Calculated properties

| formula | symmetry | system | theory | result |
|---|---|---|---|---|
| SrAuIn | Pnma, #62 | +2.25% biaxial strain in the (001) plane | r2SCAN meta-GGA | cell parameter a 7.900 Å; lattice constant b 4.919 Å; c-axis lattice parameter 8.251 Å; density 8.274 g/cm³; average nearest-neighbor distance ⟨dNN⟩ 2.974 Å; d_min(Sr–first shell) 3.233 Å |
| AgHgPS₂O₂ | C2, #5 | - | evGW0@r2SCAN | computed min. direct gap 3.649 eV |